## monoclinic SnSi$_2$O$_6$ (space group C2), uniaxial [100] strain of -1%
PBE results
volume: 14.8 Å³/atom